Computed values

compound & system & theory & remark & result \\
\hline
polar orthorhombic (Pca21) HfO2 with Sr on 3.12% of the cation sites and compensating vacancies on 1.56% of the O sites & (001) film, εxx = εyy = -3%, single SQS cell (Hf31SrO63) & DFT (LDA) & not checked against measurements & mean static permittivity (at fixed strain) 19.6; static permittivity normal to the film (at fixed strain) 21.2; mean optical permittivity 5.14; static permittivity along the long axis a (at fixed strain) 17.4; static permittivity along b (at fixed strain) 20.3; static permittivity along the polar axis c (at fixed strain) 21.2 \\
polar o-HfO2 with 9.38% of the cations replaced by Ce & zero stress, one Hf29Ce3O64 special quasirandom structure (SQS) & DFT-r2SCAN & - & mean static permittivity (at fixed strain) 23.6; static permittivity along the long axis a (at fixed strain) 20.7; static permittivity along b (at fixed strain) 25.4; static permittivity along the polar axis c (at fixed strain) 24.8 \\
orthorhombic Pca2₁ HfO2 & (101) film, -3% epitaxial strain & DFT-PBEsol & not checked against measurements & mean static permittivity (at fixed strain) 21.1; static permittivity normal to the film (at fixed strain) 22.6; mean optical permittivity 5.16; static permittivity along the long axis a (at fixed strain) 19.3; static permittivity along b (at fixed strain) 21.4; static permittivity along the polar axis c (at fixed strain) 22.5 \\
P42/nmc Hf0.5Zr0.5O2 containing 3.12 cation% Y, 3.12 cation% Ga and compensating vacancies on 1.56% of O sites & zero stress, one Hf15Zr15YGaO63 special quasirandom structure (SQS) & DFT-HSE06 & the same calculation in r2SCAN+rVV10 missed its lab check; the tetragonal cell is distorted, and is tetragonal only on average; linear only in small fields & mean static permittivity (at fixed strain) 38.6; lowest principal static permittivity (at fixed strain) 19.3; middle principal static permittivity (at fixed strain) 43.9; highest principal static permittivity (at fixed strain) 52.5 \\
polar orthorhombic (Pca21) ZrO2 with Si on 6.25% of the cation sites & (111) film at 0% biaxial strain, one quasi-random Zr30Si2O64 cell & DFT-r2SCAN & not checked against measurements; the polar phase is strongly distorted & mean static permittivity (at fixed strain) 27.6; static permittivity normal to the film (at fixed strain) 27.7; mean optical permittivity 4.90; static permittivity along the long axis a (at fixed strain) 20.2; static permittivity along b (at fixed strain) 30.9; static permittivity along the polar axis c (at fixed strain) 31.9 \\
tetragonal (P42/nmc) ZrO2 doped with 9.38 at.% Ti (cation basis) & zero stress, one Zr29Ti3O64 special quasirandom structure (SQS) & DFT-PBEsol & the same calculation in r2SCAN+rVV10 missed its lab check; the cell is held, and may deform if free & mean static permittivity (at fixed strain) 55.5; lowest principal static permittivity (at fixed strain) 20.4; middle principal static permittivity (at fixed strain) 71.5; highest principal static permittivity (at fixed strain) 74.5 \\
P42/nmc-phase ZrO2 whose cation sites are 18.8% Dy and whose O sites are 4.69% vacant, the vacancies compensating the dopant & zero stress, one Zr26Dy6O61 special quasirandom structure (SQS) & r²SCAN+rVV10 & this method missed its lab check; nearer to cubic than to tetragonal & mean static permittivity (at fixed strain) 33.3; lowest principal static permittivity (at fixed strain) 30.7; middle principal static permittivity (at fixed strain) 34.2; highest principal static permittivity (at fixed strain) 35.0 \\
tetragonal (P42/nmc) Hf0.5Zr0.5O2 co-doped with 12.5 at.% Ga and 12.5 at.% Nb (cation basis) & zero stress, one Hf12Zr12Ga4Nb4O64 special quasirandom structure (SQS) & DFT-PBEsol & the same calculation in r2SCAN+rVV10 missed its lab check; the tetragonal cell is distorted, and is tetragonal only on average & mean static permittivity (at fixed strain) 44.4; lowest principal static permittivity (at fixed strain) 20.3; middle principal static permittivity (at fixed strain) 54.8; highest principal static permittivity (at fixed strain) 58.1 \\
polar orthorhombic (Pca21) Hf0.5Zr0.5O2 with Cr on 6.25% of the cation sites and compensating vacancies on 1.56% of the O sites & zero stress, one Hf15Zr15Cr2O63 special quasirandom structure (SQS) & DFT (LDA) & - & mean static permittivity (at fixed strain) 22.6; static permittivity along the long axis a (at fixed strain) 19.9; static permittivity along b (at fixed strain) 24.3; static permittivity along the polar axis c (at fixed strain) 23.5 \\
monoclinic (P21/c) Hf0.25Zr0.75O2 with Y on 12.5% of the cation sites and compensating vacancies on 3.12% of the O sites & stress-free, one quasi-random Zr21Hf7Y4O62 cell & DFT-r2SCAN & - & mean static permittivity (at fixed strain) 19.1; lowest principal static permittivity (at fixed strain) 16.5; middle principal static permittivity (at fixed strain) 19.6; highest principal static permittivity (at fixed strain) 21.2 \\
rutile TiO2 with 2 Ti replaced by Y and 1 oxygen vacancy in a supercell of 8 formula units & most stable arrangement found, (110)-oriented film, -2% in-plane biaxial strain, P1 symmetry, axes of the ideal rutile cell, a ≤ b, monodomain, clamped-cell response at 0 K & DFT (LDA) & the same calculation in r2SCAN+rVV10 missed its lab check; for one orientation of the dopants; the cell is polar, so this may be a frozen ferroelectric's response; undoped rutile TiO2 comes out much too soft & mean static permittivity 30.5; static permittivity normal to the film 15.5; static permittivity along a 30.9; static permittivity along b 24.2; static permittivity along c 36.4 \\
monoclinic ZrO2 (P21/c) with compensating vacancies on 1.56% of the O sites and 6.25 cat.% Y successively filling adjacent cation planes perpendicular to the b axis of the polar phase & Zr30Y2O63 supercell, zero stress & DFT-PBEsol & - & mean static permittivity (at fixed strain) 20.4; mean optical permittivity 5.21; lowest principal static permittivity (at fixed strain) 16.9; middle principal static permittivity (at fixed strain) 21.3; highest principal static permittivity (at fixed strain) 22.9 \\